DFT results

La2Pd6Si (No. 166) by r2SCAN => D(E_F) 0.39 per eV per atom
BaCa4Te5 (No. 12) by r²SCAN+rVV10 shifted to the HSE06 gap => calculated offset of the absorption onset above the band gap 0.84 eV, absorption threshold for vertical transitions at α = 10 μm⁻¹ 3.27 eV, α_dir(589 nm) 0.00 per μm, ideal solar cell efficiency for a 0.5 μm thick absorber with direct absorption only 3.1 %
Ni4Ga3Ge (R3) by r2SCAN (remark: metallic, and in good metals electrons carry most of the heat) => Wiedemann–Franz estimate of the electron thermal conductivity in PBEsol at 300 K 57 W/m-K, bulk-to-shear modulus ratio 2.18, longitudinal wave velocity 5.50 km/s, shear wave velocity 2.93 km/s, average speed of sound 3.28 km/s, characteristic Debye temperature Θ 423 K, minimum lattice thermal conductivity κ_min 1.2 W/m-K
Pd2As2O7 (No. 15) by r2SCAN => E_f -0.95 eV atom⁻¹
Co5NiGa6 (Cmmm) by r2SCAN => mean Co Bader volume 11.9 Å^3, mean Ni Bader volume 12.1 Å^3, mean Ga Bader volume 11.6 Å^3
SrBi2PtO6 (No. 146) by r2SCAN => m* of holes parallel to the (001) plane 3.1 m_e, hole mass parallel to the c-axis 3.5 m_e
Li2CaSn (Fm-3m) by r2SCAN => D(E_F) 0.021 per eV per atom
BaAsF5 (No. 57) by r2SCAN => ΔE(VB1–VB2) 0.00 eV